* AlSb (F-43m), Ta on Al's site, neutral, 2 unpaired electrons: PBEsol tantalum–antimony distance for the 4 closest antimony neighbors 2.71 Å, longitudinal force constant ΦL(Ta–Sb) for the 4 Sb atoms nearest to Ta 7.8 eV/Å²